Calculations on SrPtSb2 (space group Cmcm) with r2SCAN+rVV10 yield an average interband ε₂ between 800 and 2500 nm of 27. Calculations on Sc12Ni6Au (space group Im-3, cubic) with r2SCAN meta-GGA yield a magnitude of the Ni quadrupole coupling constant of 25.4 MHz, a position of the highest-frequency peak in the nickel NQR spectrum of 14.0 MHz and a zz component of the Au electric-field-gradient tensor in its principal axis system of 0.00 ×10²¹ V/m². Calculations on Cu3HfTe4 (space group P-43m) with r2SCAN+rVV10 yield a number of 3d electrons per copper atom in filled states of 9.7, a mean energy of the filled copper 3d states measured from the Fermi level of -2.38 eV, a number of 5d electrons per hafnium atom in filled states of 3.1, a mean energy of the filled hafnium 5d states measured from the Fermi level of -2.36 eV, a number of 5s electrons per tellurium atom in filled states of 1.8 and a mean energy of the filled tellurium 5s states measured from the Fermi level of -10.93 eV. With r2SCAN meta-GGA, we obtain for BaRu2Xe5F22 (space group Fmmm, orthorhombic) an elastic stiffness constant C11 of 21.2 GPa, an elastic stiffness constant C12 of 14.0 GPa, an elastic stiffness constant C13 of 14.1 GPa, an elastic stiffness constant C22 of 26.9 GPa, an elastic stiffness constant C23 of 12.1 GPa and an elastic stiffness constant C33 of 35.1 GPa. With HSE06 hybrid DFT, we obtain for NaAgCO3 (space group C2/c, monoclinic) a theoretical minimum direct energy gap of 3.52 eV and a theoretical SOC-corrected band gap of 3.51 eV. With r2SCAN+rVV10, we obtain for BaSrAuBi (space group F-43m, cubic) a formation enthalpy of -0.99 eV/atom. Calculations on Sr3OSe2 (space group C2/c, monoclinic) with r2SCAN+rVV10 shifted to the HSE06 gap yield a direct absorption edge (α = 1 μm⁻¹) of 3.63 eV, a theoretical energy difference ΔE (absorption onset minus band gap) of 0.06 eV, a direct absorption edge (α = 10 μm⁻¹) of 4.21 eV, an α at 589 nm (direct transitions only) of 0.00 per μm and an ideal solar cell efficiency for a 0.5 μm thick absorber with direct absorption only of 0.8 %. Calculations on Ca2Pd4BiSb3 (space group P-4m2, tetragonal) with r2SCAN meta-GGA yield a theoretical E_g of 0.00 eV.